DFT results

rev-vdW-DF2 run on trigonal Ta₂VS₂Se₄ [P3m1] finished: calculated electronic band gap = 0.0 eV
rev-vdW-DF2 run on orthorhombic TiSe₅ [Cmcm], at 0.5 GPa finished: calculated electronic band gap = 0.0 eV
r2SCAN+SOC run on trigonal LuAgMo₂O₈ [P3̄m1], at 5 GPa finished: mean atomic volume = 15 Å^3/atom
LDA run on Sn2MnTe4 [C2/m], spins parallel finished: net spin moment = 0.5 Bohr magnetons per atom
SevenNet-0 (machine-learned potential) run on trigonal TiNiCuAl [P3̄m1] finished: mean atomic volume = 14 Å^3/atom
PBEsol run on triclinic CdAuF₅ [P1̄] finished: polycrystalline transverse sound velocity = 1.436 km/s, Debye temperature from elastic wave velocities = 186.9 K
PBEsol run on orthorhombic MnFe₂Pd₂Ni₇ [Pmm2] finished: formation energy from the elements = -0.1 eV/atom
r2SCAN run on IrRh6Cd [P4/mmm] finished: single-crystal elastic constant C44 = 140.6 GPa, VRH Poisson's ratio = 0.281, polycrystalline P-wave velocity = 5.589 km/s, polycrystalline transverse sound velocity = 3.087 km/s, Debye temperature from elastic wave velocities = 421.1 K
MACE-MPA-0 (machine-learned potential) run on monoclinic CaMnCl₅ [C2/c] finished: lowest zone-centre optic mode frequency (negative when imaginary) = -48.82 1/cm
HSE06 run on monoclinic Na₂Li₂MgZnTe₄ [Cm], +3.6% uniaxial strain along [010] finished: maximum first-shell bond length around sodium = 3.683 angstrom, mean ε_trans = -0.963 %
G0W0+BSE run on triclinic C₄H₁₂I₄N₂ [P1̄], at 3 GPa finished: E_b^exc of the direct-exciton ground state = 0.927 eV, spectral position of the lowest-energy bright exciton = 2.895 eV, index of refraction at 589 nm (excitons included) = 2.327
PBEsol run on rhombohedral AuVF₆ [R3̄] finished: formation energy from the elements = -2.1 eV/atom
LDA run on rhombohedral HgCd₃Se₂Te₂ [R3m] (remark: doubtful: it includes the strain energy of another functional's geometry) finished: formation energy from the elements = -0.3 eV/atom
PET-OMat-S (machine-learned potential) run on monoclinic In₃Ga₃Al₄P₆As₄ [Cm] finished: Debye temperature from elastic wave velocities = 353.5 K
PBEsol run on orthorhombic CaCoIn₂ [Cmcm], on the lattice of CaIrIn2 finished: calculated electronic band gap = 0.0 eV
PBEsol run on tetragonal TiPd₂ [I4/mmm] finished: near-Fermi-level density of states (DOS, window half-width ≈ 0.2 eV) = 0.703 states/eV per atom, average v_F = 3.262 10⁵ m/s
PET-MAD-S 1.6+D3(BJ) (machine-learned potential) run on MgCd2Zn3S6 [P3m1], P3m1 order with 21% unlike pairs finished: mean atomic volume = 22 Å^3/atom
r2SCAN run on orthorhombic Hf₃GeO [Cmcm], +2.4% uniaxial strain along [100] finished: lattice parameter a = 3.550 angstrom, b = 10.86 angstrom, unit-cell edge length c = 8.371 angstrom, calculated density = 12.85 g/cm3, nearest-neighbor distance averaged over all atoms = 2.362 angstrom, shortest Ge nearest-neighbour distance = 2.708 angstrom
PBEsol run on hexagonal BaCuSb [P6₃/mmc], +0.5% biaxial strain in the (10-10) plane finished: unit-cell edge length c = 9.457 angstrom, calculated density = 6.324 g/cm3, nearest-neighbor distance averaged over all atoms = 2.919 angstrom, shortest Sb nearest-neighbour distance = 2.620 angstrom, maximum first-shell bond length around antimony = 2.629 angstrom, strain perpendicular to the (101̄0) plane = -0.356 %; vs experimental value: unstrained BaCuSb (BeZrSi type, P63/mmc): a = 4.614, c = 9.412 Å
HSE06 run on monoclinic ordered MnSi₀.₅Ge₀.₅ [P2₁] (remark: doubtful: it includes the strain energy of another functional's geometry) finished: formation energy from the elements = 0.2 eV/atom
r2SCAN+rVV10 run on triclinic NO₂ [P1̄], at 6 GPa finished: calculated lowest direct bandgap = 2.511 eV
HSE06 run on monoclinic Au₉Zn₂ [C2/m] finished: calculated electronic band gap = 0.0 eV
PBEsol run on Ta4Al2CN [P-3m1] finished: mean atomic volume = 14 Å^3/atom
HSE06 run on Sr2NbN3 [C2/c] finished: calculated lowest direct bandgap = 3.428 eV
MACE-MPA-0 (machine-learned potential) run on monoclinic Ag₃POTe₃ [Cm] finished: compression modulus = 26 GPa
HSE06+D3(BJ) run on C26H12S8 [P-1], at 2 GPa finished: calculated lowest direct bandgap = 1.794 eV
r2SCAN run on tetragonal Ta₅Cr₄ [I4/mmm] finished: calculated density = 13.61 g/cm3, nearest-neighbor distance averaged over all atoms = 2.624 angstrom, lattice parameter a = 9.371 angstrom, unit-cell edge length c = 3.093 angstrom, average nearest-neighbor distance at the 14-coordinate Ta site = 2.896 angstrom
HSE06 run on tetragonal ScMn₂Ga₄ [I4/mmm] (remark: doubtful) finished: VRH shear modulus G = 43.48 GPa, isotropic Young's modulus in the Voigt–Reuss–Hill (VRH) scheme = 108.0 GPa, single-crystal elastic constant C11 = 144.2 GPa, single-crystal elastic constant C12 = 67.20 GPa, single-crystal elastic constant C13 = 26.38 GPa, single-crystal elastic constant C33 = 113.3 GPa
rev-vdW-DF2 run on orthorhombic Cr₂S₂ClI [Pmm2] finished: maximum atom-resolved spin moment = 2.921 Bohr magnetons
SevenNet-l3i5 (machine-learned potential) run on tetragonal Sc₂FeAl₄Ga₂ [I4/mmm] finished: mean atomic volume = 17 Å^3/atom
SCAN+rVV10 run on Mn3Sn [P63/mmc] finished: net spin moment = 1.4 Bohr magnetons per atom
PBEsol run on hexagonal CoNi₅ [P6̄2m], -1% biaxial strain in the (0001) plane finished: lattice parameter a = 4.201 angstrom, unit-cell edge length c = 4.026 angstrom, calculated density = 9.508 g/cm3, nearest-neighbor distance averaged over all atoms = 2.423 angstrom, shortest Ni nearest-neighbour distance = 2.420 angstrom, maximum first-shell bond length around nickel = 2.453 angstrom